{"formula": "plasma-free, thermal ALD of TiSi₂ on the Si-terminated (111) face of its C54 polymorph, dosing TiF₄ before SiH₃Cl", "case": "doses: 10 Pa for 2 s then 100 Pa for 10 s, with 5 s purges", "xc": "a mean-field microkinetic model on RPBE//rev-vdW-DF2 (worse than guessing on published processes)", "remark": "this model missed its lab check; some by-products' volatility is assumed; saturation is unsure, as dense layers rebuild the surface; no growth of TiSi2; that may be false, as this functional puts deposition too far uphill", "net growth per cycle of silicon at a deposition temperature of 100 °C [atoms/nm²]": 0.00, "net growth per cycle of titanium at a deposition temperature of 100 °C [atoms/nm²]": 0.00, "net growth per cycle of silicon at a deposition temperature of 200 °C [atoms/nm²]": 0.00, "net growth per cycle of titanium at a deposition temperature of 200 °C [atoms/nm²]": 0.00, "net growth per cycle of silicon at a deposition temperature of 300 °C [atoms/nm²]": 0.00, "net growth per cycle of titanium at a deposition temperature of 300 °C [atoms/nm²]": 0.00}
{"formula": "bond scission in a free Mo(CO)₃(PF₃) molecule to form Mo(CO)₂(PF₃) and CO", "xc": "r2SCAN-D4//ωB97X-D3(BJ)", "remark": "not checked against measurements", "BDE at 0 K [eV]": 1.75}